Calculated properties

| Crystal | Space group | Functional | Result |
|---|---|---|---|
| cubic RhPt₃ | Pm3̄m | LDA (VWN) | D(E) averaged from about 0.2 eV below to about 0.2 eV above EF 1.809 states/eV per atom; average Fermi velocity 3.467 10⁵ m/s |
| ScAgZn2 | F-43m | DFT-PBEsol | D(E) averaged from about 0.2 eV below to about 0.2 eV above EF 0.403 states/eV per atom; average Fermi velocity 5.963 10⁵ m/s; modulus of rigidity (Hill average) 28.72 GPa; Hill Young's modulus EH 78.48 GPa; elastic stiffness constant C11 113.1 GPa; elastic stiffness constant C12 90.17 GPa |